Calculated properties

- NiPd2Se6 (space group C2/m): r2SCAN+rVV10 average volume per atom 21.0 Å³ per atom
- Ir2CuSn4 (space group R-3m): r2SCAN meta-GGA elastic constant C11 157 GPa, elastic constant C12 99.6 GPa, elastic constant C13 80.9 GPa, elastic constant C33 207 GPa, elastic constant C44 45.1 GPa, elastic constant C14 -0.7 GPa
- V5MnRu2 (space group I4/mmm): r2SCAN meta-GGA absorptive part ε2 of the interband dielectric function averaged from 800 to 2500 nm 41
- BaCu(PO4)F (space group P2_12_12_1): r2SCAN meta-GGA O 2p orbital occupancy per atom 5.1, VBM-referenced center of mass of the occupied O 2p partial DOS -3.75 eV, F 2p orbital occupancy per atom 5.8, VBM-referenced center of mass of the occupied F 2p partial DOS -4.18 eV
- Ni15Cu4Ga (space group P4/mmm): r2SCAN meta-GGA Ni–Cu nearest-neighbor distance 2.47 Å, Ni–Ni nearest-neighbor distance 2.47 Å, Ni–Ga nearest-neighbor distance 2.48 Å
- Pd6Pt2Sn (space group C2/m): r2SCAN meta-GGA bare plasma frequency ωpl 4.79 eV, root-mean-square Fermi velocity 3.68 ×10⁵ m/s, ρ0 × λ 9.41 ×10⁻¹⁶ Ω m², min. plasma freq. 4.13 eV, maximum plasma energy ħω_p 5.31 eV, ρλ along the most favorable axis 8.24 ×10⁻¹⁶ Ω m²
- Cu3CdCl8 (space group C2/m): r2SCAN+rVV10 average volume per atom 21.9 Å³ per atom
- TiP2Se6 (space group R3): r2SCAN+rVV10 E(VB) − E(VB−1) 0.30 eV
- Ag3Pd3Te8 (space group R-3m): r2SCAN+rVV10 enthalpy of formation -0.14 eV per atom
- W5RhIr6 (space group Immm): r2SCAN meta-GGA spectral reflectance R(λ) at 450 nm 59 %, spectral reflectance R(λ) at 550 nm 62 %, spectral reflectance R(λ) at 633 nm 63 %, spectral reflectance R(λ) at 650 nm 62 %
- Pd15CuIn4 (space group P4/mmm): r2SCAN meta-GGA ħω_p (intraband, unscreened) 4.19 eV, minimum unscreened plasma energy over polarizations 3.77 eV, −Re(ε)/Im(ε) at a wavelength of 633 nm 0.29, solar absorptance of an opaque sample 34 %, fraction of daylight transmitted by a 10-nm-thick film 22 %, width of the photon-energy range with hyperbolic dispersion 0.00 eV
- Ba2InAl7 (space group P-4m2): r2SCAN meta-GGA small-sphere absorption in water over the 400–700 nm range 9.8 μm²/μm³, small-sphere absorption in water over the 700–1350 nm range 4.4 μm²/μm³
- Ba3RhIn2 (space group C2/c): r2SCAN meta-GGA density of states at the Fermi level 0.63 per eV per atom
- Ba2Sr5 (space group C2/m): r2SCAN meta-GGA rigidity modulus 5.7 GPa, Young's modulus (Y) 14.5 GPa, Poisson's ratio σ 0.27, ρ 2.90 g/cm^3, incompressibility K 10.4 GPa, Ranganathan–Ostoja-Starzewski anisotropy index 5.0
- CaMgIn (space group Pnma): r2SCAN meta-GGA Mg–In nearest-neighbor distance 2.92 Å, Ca–In nearest-neighbor distance 3.37 Å
- Sm2Rh3Ge (space group R-3m): r2SCAN meta-GGA bare plasma frequency ωpl 4.47 eV, root-mean-square Fermi velocity 5.16 ×10⁵ m/s, ρ0 × λ 13.3 ×10⁻¹⁶ Ω m², min. plasma freq. 3.75 eV, maximum plasma energy ħω_p 5.65 eV, ρλ along the most favorable axis 8.81 ×10⁻¹⁶ Ω m²